Simulation summary

HSE06 run on ordered MoS₁.₅Te₀.₅ in P3m1 finished: calculated lowest direct band-gap energy E_dir = 1.158 eV
PBE+D3(BJ) run on HfSnSe₃Te in Cm finished: DOS near EF (about ±0.2 eV) = 0.283 states/eV per atom
r2SCAN run on SiNiGe in P6₃/mmc finished: DOS near EF (about ±0.2 eV) = 0.751 states/eV per atom
PBE run on Ga₄Al₂SbAs₅ in P3m1 (remark: doubtful: it includes the strain energy of another functional's geometry) finished: E_f = -0.32 eV atom⁻¹
PBE run on Ta₂TiSi₆ in C222 finished: DOS near EF (about ±0.2 eV) = 0.243 states/eV per atom
r2SCAN run on PtPbCSn in P3m1 finished: DOS near EF (about ±0.2 eV) = 0.420 states/eV per atom
PBEsol run on K₃Ca₂SbO₆ in Fddd, -2.4% uniaxial strain along [010] finished: lattice parameter a = 7.258 Å, unit-cell parameter b = 9.587 Å, lattice parameter c = 20.16 Å, calculated density = 3.932 g/cm³, avg. NN distance rNN = 2.231 Å, shortest Ca–neighbor distance in the first coordination shell = 2.322 Å
PBE+U run on Sr2TiMnO6 in Fm-3m finished: lattice parameter a = 7.786 Å